Computed values

Within DFT (r2SCAN), BaRuIrAs$_2$ [I-4m2] is found to have a volume per atom of 21.6 Å3/atom.
InAl2N3 [Cmc21] was studied in r²SCAN+rVV10, where its volume per atom equals 11.8 Å3/atom.
BaGaI$_3$ [Pnma] was studied in hybrid DFT (HSE06), where its volume per atom equals 43.0 Å3/atom.
CsNb$_{16}$V$_9$Cr$_{12}$Si$_6$Te$_2$ [P-6m2] was studied in DFT (r2SCAN), where its volume per atom equals 16.1 Å3/atom.
Within DFT (r2SCAN), Hf$_3$CoPt$_2$SnSb$_2$ [Imm2] is found to have a volume per atom of 20.4 Å3/atom.
ScInHfSe$_4$ [P2$_1$/m] was studied in r²SCAN+rVV10, where its volume per atom equals 25.6 Å3/atom.
Within r²SCAN+rVV10, CsGe$_8$Nb$_{32}$Te$_{32}$ [P4/m] is found to have a volume per atom of 29.2 Å3/atom.
SrY$_2$Zr$_6$N$_9$ [C2/m] was studied in DFT (r2SCAN), where its volume per atom equals 13.0 Å3/atom.
YZr$_2$N [P-3m1] was studied in DFT (r2SCAN), where its volume per atom equals 19.8 Å3/atom.
Within r²SCAN+rVV10, K$_{16}$ZnO$_2$(CN$_2$)$_7$ [C2/m] is found to have a volume per atom of 17.8 Å3/atom.
Within r²SCAN+U, V$_5$O$_{12}$ [P-1] is found to have a volume per atom of 12.2 Å3/atom.
Within DFT (r2SCAN), ZrTc$_4$Ge$_2$ [C2/m] is found to have a volume per atom of 15.9 Å3/atom.